Computed values

LaB₂C₂ (P4/mbm)
functional: SCAN
remark: doubtful: it includes the strain energy of another functional's geometry
formation energy per atom: -0.57 eV per atom

NaFe2BiO6 (R3), neutral Bi vacancy, 40-atom cell
functional: DFT-r2SCAN
average outward breathing displacement of the defect's nearest neighbours: 0.132 Å
maximum displacement of a host atom from its unrelaxed position: 0.195 Å

Mg₂PbMnO₆ (magnesium lead manganese oxide) (R3)
functional: EV93
maximum spin magnetic moment on a single atom: 2.790 Bohr magnetons

Cs₂AgAs (cesium silver arsenide) (Cmcm), neutral As vacancy (V_As), 32-atom cell, from the pure elements
functional: WC
remark: doubtful: it includes the strain energy of another functional's geometry
E_form: 3.15 eV

VMoC (P3m1), (11-20) surface, 5.9 Å film
functional: DFT-HSE06
remark: doubtful: it includes the strain energy of another functional's geometry
specific surface energy: 3.63 J/m2

Ba₃Nb₂O₇ (barium niobium oxide) (I4/mmm)
functional: r²SCAN+rVV10
DOS within ~0.4 eV of E_F: 0.248 states/eV per atom

WSO₂ (Cmmm)
functional: DFT-PBEsol
DOS within ~0.4 eV of E_F: 0.286 states/eV per atom

WMoGeSi₃ (P4/mmm), neutral Ge-on-Mo antisite (Ge_Mo), 48-atom cell
functional: MS-PBEl
DOS within ~0.4 eV of E_F: 0.202 states/eV per atom

Ta₇VC₈ (tantalum vanadium carbide) (P1̄), N substituting for C (N_C) (site 4 of 4), 1 in 16
functional: DFT-HSE06
DOS within ~0.4 eV of E_F: 0.263 states/eV per atom

Ta-Ir compound Ta₈Ir (I4/mmm), neutral Ta vacancy (V_Ta) (8-fold site), 27-atom cell
functional: optPBE-vdW
DOS within ~0.4 eV of E_F: 0.911 states/eV per atom

CaInBr₃ (calcium indium bromide) (Cmcm), (010) surface plane, 13.8 Å film
functional: optB86b-vdW
remark: doubtful: it includes the strain energy of another functional's geometry
specific surface energy: 0.21 J/m2

ZrSeTe (P2₁/m), freestanding sheet, 2 layers
functional: DFT-r2SCAN
E_vac − E_CBM: 5.09 eV

AgTaSeS2 (Cmcm)
functional: DFT-PBEsol
mixing energy relative to AgTaS₃ and AgTaSe₃ in the Cmcm structure: 22.67 meV per atom

Ni-Co-Pd-Pt compound Ni₄Co₈Pd₃Pt (P3m1)
functional: EAM (force field)
elastic stiffness constant C44: 50.70 GPa
max. Γ phonon freq. (computed cell): 295.2 1/cm
mixing energy relative to NiCo₂Pd and NiCo₂Pt in the P3m1 structure: 11.93 meV per atom
isotropic Poisson ratio (VRH): 0.355
polycrystalline longitudinal elastic wave velocity v_l: 4.952 km/s
transverse elastic wave velocity in the polycrystal: 2.349 km/s

Ca₂ZnNAs (P2₁/m), (100) surface plane, 6.3 Å film
functional: PBEsol+D3
remark: doubtful: it includes the strain energy of another functional's geometry
specific surface energy: 1.04 J/m2

tetragonal rutile SnO₂, As substituting for O (As_O), 1 in 16
functional: DFT (LDA)
maximum spin magnetic moment on a single atom: 0.333 Bohr magnetons

Ti-Al compound Ti₂Al₅ (P1̄), neutral N interstitial (Nᵢ), 28-atom cell, Al-rich
functional: BEEF-vdW
remark: doubtful: it includes the strain energy of another functional's geometry
E_form: -1.35 eV

Cu-Pt-Au compound Cu₄Pt₄Au (Imm2)
functional: DFT-PBEsol
formation energy per atom: -0.07 eV per atom

Hf₄Bi₇Sb (hafnium bismuth antimonide) (I4̄2m)
functional: DFT-r2SCAN
mixing energy relative to HfSb₂ and HfBi₂ in the P4/nmm structure: -2.954 meV per atom

Ca-Pd-Au compound Ca₃Pd₈Au (Cm), neutral Pd vacancy (V_Pd) (site 1 of 4), 36-atom cell, from the pure elements
functional: DFT-HSE06
remark: doubtful: it includes the strain energy of another functional's geometry
E_form: 1.14 eV

Rb₂AgCoCl₆ (rubidium silver cobalt chloride) (P3̄m1), (101̄0) surface plane, 17.8 Å film
functional: DFT-r2SCAN
specific surface energy: 0.13 J/m2

AuAlS₂ (gold aluminum sulfide) (P2/c), (010) surface plane, 10.6 Å film
functional: HSE03
calculated E_g: 2.23 eV

VB₃ (vanadium boride) (C2/m)
functional: DFT-PBEsol
bulk modulus: 279 GPa

CdAlSbSe (R3m), Bi substituting for Sb (Bi_Sb), 1 in 16
functional: GAM
remark: doubtful: it includes the strain energy of another functional's geometry
substitution energy: 0.57 eV